Within rev-vdW-DF2, SiH2Cl on Si-terminated Mo3Si(110) with 5.9 I atoms per nm² preadsorbed (A = 1.35 nm²) is found to have a net Bader charge of the adsorbate of -0.18 e, a work function shift upon adsorption of 0.22 eV and a highest adsorbate normal-mode frequency (harmonic approximation) of 2179 cm^-1.

layered hexagonal (held flat) Al0.67Sc0.33N with Ca on 2.08% of the cation sites and Si on 2.08% of the cation sites (stress-free, one quasi-random Al30Sc16SiCaN48 cell) was studied in r2SCAN+rVV10 (remark: not checked against measurements), where its total energy relative to the wurtzite structure equals 82.8 meV per formula unit.

Within RPBE//r2SCAN+rVV10, the removal of one surface atom as IrF6(g) on Ir(111), with a quarter layer of O in fcc hollows (2×2), after adsorbing 15.7 F per nm² (1.02 nm² cell) (remark: not checked against measurements; a rebuilt layer, which a real surface needn't reach; an upper bound) is found to have a minimum removal energy over the sites sampled, any ligands coming from the surface of 0.74 eV.

Within B3LYP-D4/C-PCM with no outer waters, [Ru(C6H5O7)(H2O)3]⁻ in aqueous solution (octahedral, singlet, ligand bound by 1 alcohol OH and 2 carboxyl O, protonated at coordinated alcohol O; ligand, in any protonation state: citrate) is found to have an O–H bond length for the most positively charged H of 0.971 Å, a zero-point energy (ZPE) of 508.6 kJ mol⁻¹ and a coordination number of the Ru center of 6.

the reaction N(CH3)3* → CH3N(CH2)CH3* + H* on Al/Ru-terminated RuAl(110) was studied in rev-vdW-DF2, where its C-H bond length in the transition state (breaking bond) equals 1.50 Å, its transition-state imaginary-mode wavenumber with immobile slab atoms, sign dropped equals 915 cm^-1, its net charge on the adsorbate at the saddle point (Bader partitioning) equals -0.12 e and its ZPE correction to the forward barrier equals -0.16 eV.

inward hopping of H at the Ru (10-11) facet (H coverage 1.5 atoms/nm², from the most stable surface site to the most stable subsurface site up to 2.15 Å deep) was studied in RPBE on rescaled rev-vdW-DF2 geometries (remark: the same calculation in rev-vdW-DF2 missed its lab check), where its overall barrier height excluding zero-point energy equals 1.50 eV.

the gas-phase protolysis NiCp2 + PH3 → Ni(PH2)Cp + CpH was studied in ωB97X-D3(BJ), where its r(Ni–C) of the reacting bond in the first reactant equals 2.19 Å, its MBO(Ni–C) for the reacting bond in the first reactant equals 1.87, its q(Ni) (Hirshfeld, reactant 1) equals 0.23 e, its d(H–P) of the reacting bond in the second reactant equals 1.42 Å and its H–P Mayer bond order in the second reactant (reacting bond) equals 0.98.

Within r²SCAN, a Si dangling bond (backed by two O and one Si) with As in place of the Si near the interface of SiO2 on Si0.75Ge0.25(110) strained to Si (depth in a-SiO2 = 1.4 Å, relative to interface 1) (remark: one site in one model; shallow levels aren't counted) is found to have a stable charge state q for EF anywhere in the Si0.75Ge0.25 band gap of 0.00 e.

the reaction Pt(CH3)3(Cp)* → Pt(CH3)3* + (Cp)* on Si-terminated PtSi(011) (axes b < a < c) precovered with 17.7 Pt per nm² (A = 1.58 nm²) was studied in rev-vdW-DF2 (remark: the barrier may be far too high, as the path may not begin at the reactant's lowest pose; the surface itself rearranges), where its Pt-C bond length in the transition state (breaking bond) equals 2.54 Å, its transition-state imaginary-mode wavenumber with immobile slab atoms, sign dropped equals 39 cm^-1, its net charge on the adsorbate at the saddle point (Bader partitioning) equals 0.28 e and its ZPE correction to the forward barrier equals 0.01 eV.

Within LC-ωPBE-D3(BJ)/SMD//B3LYP-D4, the acidic hydrolysis of Si(SiH3)3–Cl (a cluster model for Si after halogen-based etching) at its Si–Cl bond by H3O⁺ in water (no further explicit waters, etchant at 1 mol/L, direct path with no adduct) (remark: this method missed its lab check; with so few waters the barrier may be far off) is found to have a largest free energy barrier at 25 °C measured from the reactants or any preceding minimum of 196.4 kJ mol⁻¹ and a log10 of the per-bond transition state theory rate in s⁻¹ at 25 °C in 1 M etchant of -21.6.

Within PBEsol on r2SCAN geometries, Sb substituted at the Ni position in non-crystalline Ni50Ta50 (average over sites) (remark: not checked against measurements; a learned potential made the glass; some hops end in hardly any well; only 2 sites gave a value; sites were chosen for an easy hop of the host's atom) is found to have a hopping barrier to a neighbouring vacant Ni site of 1.42 eV.

Within transition-state theory on HSE06-D3(BJ)//r2SCAN+rVV10 with a CCSD(T) cluster correction, the etch step (*N)2(*NH)SiBr + H2O(g) → (*N)2(*NH)Si(OH) + HBr(g) (H2O replacing Br) on β-Si3N4(0001) with 6.0 × 10¹⁴ NH2/cm² and 6.0 × 10¹⁴ NH/cm² (in-plane cell area of 1.50 nm²) (remark: r2SCAN+rVV10 missed its lab check on barriers; the saddle may be that of another motion) is found to have a decadic logarithm of the barrier-crossing frequency per vacant site in s⁻¹ from the gas at 1 Torr and 25 °C of -19.6, a decadic logarithm of the barrier-crossing frequency per vacant site in s⁻¹ from the gas at 1 Torr and 250 °C of -9.7, a decadic logarithm of the barrier-crossing frequency per vacant site in s⁻¹ from the gas at 1 Torr and 600 °C of -4.2, a log10 of the rate constant in s⁻¹ for reaction from the adsorbed state at 25 °C of -15.8, a log10 of the rate constant in s⁻¹ for reaction from the adsorbed state at 250 °C of -3.0 and a log10 of the rate constant in s⁻¹ for reaction from the adsorbed state at 600 °C of 3.9.

A C atom (bonded to O and Mo; one of 5 alike) of intact adsorbed Mo(CO)6 on bare β-Ga2O3(010) (coverage 0.73 per nm²) was studied in HSE06 ΔSCF on r2SCAN+rVV10 geometries (remark: its lab check passed, but had no case like this; the surface is metastable, as it has a lower form; less sure, as electrons probably drifted into a level that the hole pulls down), where its C 1s core-level binding energy (CLBE, from the surface's pre-adsorption vacuum level, aligned to one measured peak) equals 293.87 eV.

Within r²SCAN, a Sc-on-Si substitution adjacent to F at an interstitial site (Sc_Si–F_i) in 4H-SiC (P63mc, #186) (energetically preferred configuration in each charge state) (remark: not checked against measurements) is found to have an Ω_rel at q = 0 of 19.8 Å³, a slope of the defect formation energy versus biaxial strain in the (001) plane (tensile positive) for charge state 0 of -427 meV/%, a dE_f/dε for uniaxial stress ∥ [100] (ε > 0 in tension, q = 0, min. over orientations) of -172 meV/% and a highest slope of formation energy vs. tensile strain among defect orientations, uniaxial stress along [100], charge 0 of -169 meV/%.

Within r2SCAN on r2SCAN+rVV10 geometries, a Hf atom (bonded to 3 N and 5 C, and to O of the surface) of intact adsorbed HfCp(NMe2)3 on amorphous SiO2 with a surface fluorine density of 4.1 nm⁻² (surface coverage 0.69 nm⁻²) (remark: one small patch, and a learned potential made the glass; the surface is metastable, as it has a lower form) is found to have a net Bader charge of the hafnium atom in the ground state of 2.33 e, a Q_Bader of Hf (final state, incl. core-hole charge) of 2.29 e and a screening electrons gained by the adsorbate with the core hole (Bader count, which overstates charge transfer) of 0.12.

Within DD-PBE0 on HSE06 geometries, Se on O's site in monoclinic ZrO2 (P21/c) (charge +3, spin 1/2, on the O site with 3 Zr at a mean 2.09 Å, about C1 symmetry) (remark: this charge is never the stable one) is found to have a net spin magnetization summed over all O sites of 0.46 electrons, a net spin magnetization summed over all Se sites of 0.47 electrons and a net spin magnetization summed over all Zr sites of 0.07 electrons.

Within r2SCAN+rVV10, the band of the symmetric Si-H stretch of SiH2 bonded to Ge and Si (one mode per cell) at the reacting site after the step Si2H6(g) → Si2H5* + H* (at the two atoms of one dimer (bare Si and bare Ge)) on otherwise H-covered Si(001)-2×1 (2.4 nm² cell) (remark: not checked against measurements; the product may have lower forms) is found to have an infrared intensity per cell for polarization perpendicular to the surface of 3.6 km/mol.

Within optB88-vdW//rev-vdW-DF2, the reaction AlH(CH3)2* → AlH(CH3)* + CH3* on Al/Sc-terminated Al3Sc(111) precovered with 8.6 CH3 per nm² (1.16 nm² cell) (remark: this method puts whole depositions too far uphill; the layer rearranges into a higher form than its reference, and a lower one may exist) is found to have a ΔE_rxn (species adsorbed separately) of 1.17 eV.

The reaction Y-O + HBr → Y-Br + H-O of one molecule with one Y-O bond in Y2O3 (amorphous) (attack at the Y of one YO6 unit, on a typical 2.21 Å bond whose leaving O is shared by 4 Y at 100°, 104° and 123° to it) was studied in r2SCAN+rVV10 (remark: this method missed its lab check on reaction energies; a learned potential made the glass; other bonds change too; the search is unsure in glasses with a metal; the molecule falls apart with no barrier; the attacked bond doesn't fully break), where its energy of reaction from the separated gas molecule and glass, negative when energetically favored equals -0.28 eV.

An O atom (bonded to 4 Ga; 3.61 Å from the defect) at an O vacancy holding two H (charge 0; as two H on metals; the missing O was bonded to 3 Ga; nearest metals Ga at 1.9 Å, Ga at 1.9 Å, Ga at 2.1 Å, Ga at 3.1 Å and Ga at 3.6 Å) in amorphous In-Ga oxide (In:Ga = 1:5) was studied in LAK on r2SCAN geometries (remark: such values missed their lab check; a learned potential made the glass), where its nuclear quadrupole coupling constant C_Q of ¹⁷O equals -3.03 MHz.

Ni segregated to the coincidence interface between Mo(110) and Si-terminated 3C-SiC(111) (solute coverage 1 atom per 0.84 nm², 6:5 coincidence cell, 19.5° rotation, SiC strained 2.3% and 0.2%) was studied in r²SCAN (remark: this method missed its lab check; an idealized interface, with no sites tried inside the SiC), where its change in ideal work of separation per segregant atom, Rice-Wang thermodynamic model, segregant on the Mo fracture surface (negative if embrittling) equals -0.46 eV and its solute-induced change in work of separation, with the solute on the Mo side after fracture equals -0.09 J/m².

Within ωB97M-V//ωB97X-D3(BJ), the gas-phase dissociation In(OH)(Me-amd)2 → In(Me-amd)2 + OH (Me-amd: N,N'-dimethylacetamidinato) (remark: not checked against measurements) is found to have a BDE at 0 K of 3.95 eV.

The reaction Al(CH3CN)* + CH3CN(g) → Al(CH3CN)2* at a top Al atom (originally bonded to 6 F) on α-AlF3(01-12) at the hexacoordinated surface site (cell area 1.92 nm²) was studied in rev-vdW-DF2//r2SCAN+rVV10 (remark: not checked against measurements; a state may be metastable), where its reaction energy of the ligand uptake step equals 0.14 eV.

Within ωB97M-V/SMD//B3LYP-D4, the second intermediate in the aqueous cleavage of the Si-Si bond of SiH3-SiH3 (a cluster model of silicon) by HF2⁻ (2 further explicit waters, etchant at 1 mol/L, associative path; at this point: with the bond broken and a new group on the center) is found to have an intrinsic atomic orbital (IAO) charge on the Si center of 1.08 e, an IAO charge q(Si) of the leaving atom of -0.30 e and a Si-F Wiberg bond order (new bond) of 0.57.

Within transition-state theory on HSE06-D3(BJ)//r2SCAN+rVV10, the reaction H* + H* → H2(g) (recombinative desorption) at two bonded surface atoms (Ga-H and N-H) on otherwise clean GaN(10-10) with one Si placed in the nearest top site of like kind that is not bonded to the site (surface supercell of 1.32 nm²) (remark: r2SCAN+rVV10 missed its lab check on barriers) is found to have a log10[k(700 °C)/s⁻¹] of 0.9, a log10[k(900 °C)/s⁻¹] of 3.1 and a log10[k(1100 °C)/s⁻¹] of 4.6.

A Si atom (bonded to 3 O and C) of intact adsorbed (3-aminopropyl)triethoxysilane on amorphous Al2O3 with 7.2 OH per nm² (coverage 0.45 per nm²) was studied in PBEsol ΔSCF on r2SCAN+rVV10 geometries (remark: its lab check passed, but had no case like this; one small patch, and a learned potential made the glass; the surface is metastable, as it has a lower form), where its Si 2p3/2 core-level binding energy (CLBE, from the surface's pre-adsorption vacuum level, aligned to one measured peak) equals 107.00 eV.

Within r2SCAN ΔSCF on r2SCAN+rVV10 geometries, an N atom (in H3N2; bonded to 2 H and N, and to Ti of the surface) of the adsorbed product of the step N2H4 → NHNH2* + H* (N2H4 dissociates at a bond to H) on clean Ti(0001) surface (surface coverage 0.84 nm⁻²) (remark: its lab check passed, but had no case like this; the product may have lower forms) is found to have a binding energy of the N 1s photoemission line (zero at the Fermi level, calibrated using one measured line) of 400.54 eV.

A Zn atom (neighbours O at 1.95, 2.00 and 2.00 Å; H at 1.73 Å; nearest metal Ga at 2.93 Å; 1.73 Å from the defect) at an O vacancy holding one H (charge +1; as H on metal; the missing O was bonded to 1 Ga and 3 Zn; nearest metals Zn at 1.7 Å, Zn at 2.0 Å, Ga at 2.1 Å, Zn at 2.9 Å and Ga at 3.4 Å) in amorphous ternary oxide containing gallium and zinc in a mole ratio of 1 to 1 was studied in r²SCAN (remark: such values missed their lab check; a learned potential made the glass), where its ⁶⁷Zn NMR quadrupolar coupling parameter C_Q equals 24.6 MHz and its quadrupolar asymmetry parameter ηQ equals 0.45.

The band of the O-H stretch of hydrogen-bonded OH bonded to Ti (the lower in wavenumber of 2 such; 2 modes per cell) on hydroxylated anatase TiO2(001) at a terminal-OH coverage of 4.7 per square nanometre (simulation cell of 1.3 nm²) was studied in GGA-PBEsol (remark: not checked against measurements; the real surface's full reconstruction is left out), where its infrared intensity per cell for polarization perpendicular to the surface equals 33 km/mol.

gaseous Co(EtCp)(OH) (name: (ethylcyclopentadienyl)(hydroxo)cobalt) was studied in ωB97M-V without VV10//ωB97X-D3(BJ), where its permanent dipole moment (PDM) equals 1.99 D.

Within r2SCAN+rVV10//rev-vdW-DF2, the splitting of surface-bound HCHO into surface-bound CH2 and O on the molybdenum (110) surface already carrying 2.3 cyclopentadienyl ligands per square nanometer (A = 1.75 nm²) (remark: the same calculation in rev-vdW-DF2 missed its lab check on clean surfaces' barriers) is found to have a forward activation barrier from the adsorbed reactant of 0.54 eV and a reverse barrier height, Eb,rev, from products at infinite separation on the surface of 2.28 eV.

The etch step (*Ge)2(*GeBr)GeBr + H2O(g) + H2O(g) → (*Ge)2(*GeBr)Ge(OH) + HBr(g) + H2O(g) (H2O replacing Br, with a second H2O as the proton's relay) on dimerized Ge(100)-(2×1) with one terminal Ge-Br bond per dimer atom (in-plane cell area of 1.28 nm²) was studied in HSE06-D3(BJ)//r2SCAN+rVV10 with a ωB97M-V cluster correction (remark: r2SCAN+rVV10 missed its lab check on barriers; the saddle may be that of another motion), where its E_act (adsorbed reactants → TS) equals 1.26 eV, its transition-state energy relative to the separated reactants equals 0.37 eV, its reverse barrier from the adsorbed products equals 0.19 eV and its ΔE_overall (maximum of later-state minus earlier-state energy, incl. desorption) equals 1.69 eV.